compound; space group; system; theory; remark; result
monoclinic hafnia; -; Hf-site Sc adjacent to an O-site vacancy, O site with 4 Hf ligands, mean bond length 2.20 Å, net spin moment 0 μB when the charge is -1 and 1 μB when it is -2; HISS; "the pair isn't bound at some charges; such barriers missed their lab check, and real ones can be far lower"; classical barrier for electron capture at charge state -1 (configuration-coordinate diagram) 0.09 eV
β-silicon nitride; P63/m; Si-site B adjacent to N-site C, 3-coordinate N site, mean N–Si bond length 1.74 Å, spin-only moments 1 μB (charge -1) and 0 μB (charge -2), charge -1 in a higher-lying local minimum; r²SCAN; "the pair isn't bound at some charges; such barriers missed their lab check, and real ones can be far lower"; "classical barrier for electron capture at charge state -1 (configuration-coordinate diagram) 1.08 eV; Marcus barrier for electron capture in charge state -1 0.98 eV; Marcus barrier for hole capture in charge state -2 1.02 eV"
alpha-quartz silicon dioxide; -; Si-site Zr adjacent to an O-site vacancy, spin state with total moment 1 μB for defect charge +1 and 0 μB for defect charge 0; r²SCAN; "one charge is never the lowest (negative U); from an extrapolated curve; such barriers missed their lab check, and real ones can be far lower"; classical barrier for electron capture at charge state +1 (configuration-coordinate diagram) 1.77 eV
4H-SiC; P63mc; Ti on Si's site next to a vacancy of Si, on the hexagonal site of Si and the quasi-cubic site of Si, net spin 2 μB at charge -2 and 1 μB at charge -3; r²SCAN; "from an extrapolated curve; such barriers missed their lab check, and real ones can be far lower"; classical barrier for electron capture at charge state -2 (configuration-coordinate diagram) 0.00 eV
anatase (titania); -; Ti-site Mg, spin state with total moment 1 μB for defect charge +1 and 0 μB for defect charge 0; HSE; "the same atoms are lower as another defect; the host also self-traps holes; from an extrapolated curve; such barriers missed their lab check, and real ones can be far lower"; "classical barrier to hole trapping by the defect in charge state 0, from configuration-coordinate curves 0.05 eV; Marcus barrier for hole capture in charge state 0 0.06 eV"
HfSiO4; I41/amd; Mn on Hf's site, net spin 5 μB at charge +2 and 4 μB at charge +1; r²SCAN; "the spin is unsure; one vibration describes it poorly; one charge would lose its carrier to a band; from an extrapolated curve; such barriers missed their lab check, and real ones can be far lower"; "classical barrier to hole trapping by the defect in charge state +1, from configuration-coordinate curves 0.59 eV; Marcus barrier for hole capture in charge state +1 0.57 eV"
β-gallium(III) oxide; C2/m; O-site S adjacent to an O-site vacancy, 3-fold Ga-coordinated O site (mean distance 1.91 Å) and 3-fold Ga-coordinated O site (mean distance 1.91 Å), total magnetic moment 0 μB for q = +2 and 1 μB for q = +1, metastable configuration for q = +2; r²SCAN; "one charge is never the lowest (negative U); one vibration describes it poorly; the host also self-traps holes; such barriers missed their lab check, and real ones can be far lower"; classical barrier to hole trapping by the defect in charge state +1, from configuration-coordinate curves 0.29 eV
gallium(III) nitride (GaN); -; N-site F adjacent to Ga-site Ge, spin state with total moment 0 μB for defect charge +3 and 1 μB for defect charge +2; DD-r2SCAN; "one charge is never the lowest (negative U); the pair isn't bound at some charges; one vibration describes it poorly; such barriers missed their lab check, and real ones can be far lower"; classical barrier to hole trapping by the defect in charge state +2, from configuration-coordinate curves 0.01 eV
silicon (Si); -; Pt substitutional adjacent to a S substitutional, spin state with total moment 1 μB for defect charge +1 and 2 μB for defect charge 0; DD-r2SCAN; "the spin is unsure; from an extrapolated curve; such barriers missed their lab check, and real ones can be far lower"; classical barrier to hole trapping by the defect in charge state 0, from configuration-coordinate curves 0.60 eV
zinc telluride (ZnTe); -; Zn-site Sc, spin state with total moment 0 μB for defect charge +1 and 1 μB for defect charge 0; DD-r2SCAN; such barriers missed their lab check, and real ones can be far lower; "classical barrier for electron capture at charge state +1 (configuration-coordinate diagram) 0.43 eV; Marcus barrier for electron capture in charge state +1 0.41 eV"
gallium(III) phosphide (GaP); -; Ga-site Mo, spin state with total moment 2 μB for defect charge +1 and 1 μB for defect charge 0; HSE; such barriers missed their lab check, and real ones can be far lower; "classical barrier to hole trapping by the defect in charge state 0, from configuration-coordinate curves 2.18 eV; Marcus barrier for hole capture in charge state 0 1.93 eV"
hexagonal lanthana; -; La-site Cu, spin state with total moment 0 μB for defect charge 0 and 1 μB for defect charge -1; HISS; "it has rearranged away from the named sites; such barriers missed their lab check, and real ones can be far lower"; "classical barrier for electron capture at charge state 0 (configuration-coordinate diagram) 1.43 eV; Marcus barrier for electron capture in charge state 0 1.32 eV"
sapphire (aluminum oxide); -; Al-site Pt, spin state with total moment 0 μB for defect charge +1 and 1 μB for defect charge 0; r²SCAN; "the carrier changes its orbital on the way; from an extrapolated curve; such barriers missed their lab check, and real ones can be far lower"; classical barrier for electron capture at charge state +1 (configuration-coordinate diagram) 0.87 eV
bixbyite indium(III) oxide; Ia-3; In-site Zn adjacent to an In-site vacancy, In sites: CN = 6 to O, d_avg = 2.18 Å, and CN = 6 to O, d_avg = 2.19 Å, M = 2 μB (q = 0), 1 μB (q = -1); HISS; "a lower electronic state was found; such barriers missed their lab check, and real ones can be far lower"; "classical barrier for electron capture at charge state 0 (configuration-coordinate diagram) 0.03 eV; Marcus barrier for electron capture in charge state 0 0.02 eV"
C; Fd-3m; Ag on C's site, net spin 2 μB at charge -1 and 1 μB at charge -2; HSE; "the spin is unsure; from an extrapolated curve; such barriers missed their lab check, and real ones can be far lower"; classical barrier for electron capture at charge state -1 (configuration-coordinate diagram) 1.48 eV
aluminum nitride (AlN); -; Al-site Ca adjacent to an Al-site vacancy, spin state with total moment 2 μB for defect charge +2 and 1 μB for defect charge +1; HSE; "the same atoms are lower as another defect; such barriers missed their lab check, and real ones can be far lower"; "classical barrier to hole trapping by the defect in charge state +1, from configuration-coordinate curves 0.00 eV; Marcus barrier for hole capture in charge state +1 0.00 eV"
InGaZnO4; P2/m; Al on Ga's site next to a vacancy of Ga, with its cations ordered, net spin 1 μB at charge -2 and 0 μB at charge -3, in a metastable form at charge -3; r²SCAN; "the carrier changes its orbital on the way; such barriers missed their lab check, and real ones can be far lower"; classical barrier for electron capture at charge state -2 (configuration-coordinate diagram) 0.00 eV
ordered Hf0.5Zr0.5O2; Pc; O-site vacancy adjacent to H in an interstitial position, O site, CN = 1 Hf + 2 Zr, ⟨d⟩ = 2.11 Å, M = 0 μB (q = +1) and 1 μB (q = 0); HISS; "one charge is never the lowest (negative U); such barriers missed their lab check, and real ones can be far lower"; "classical barrier for electron capture at charge state +1 (configuration-coordinate diagram) 0.00 eV; Marcus barrier for electron capture in charge state +1 0.00 eV"
cubic Y2O3; Ia-3; Cu on Y's site, on the Y site with 6 O neighbours at a mean 2.28 Å, net spin 2 μB at charge 0 and 1 μB at charge -1, in a metastable form at charge 0; HSE; "the carrier changes its orbital on the way; from an extrapolated curve; such barriers missed their lab check, and real ones can be far lower"; classical barrier for electron capture at charge state 0 (configuration-coordinate diagram) 2.12 eV
zinc-blende GaAs; F-43m; Sb on Ga's site, net spin 1 μB at charge +1 and 0 μB at charge 0; HSE; such barriers missed their lab check, and real ones can be far lower; "classical barrier for electron capture at charge state +1 (configuration-coordinate diagram) 0.03 eV; Marcus barrier for electron capture in charge state +1 0.01 eV; classical barrier to hole trapping by the defect in charge state 0, from configuration-coordinate curves 1.19 eV; Marcus barrier for hole capture in charge state 0 1.39 eV"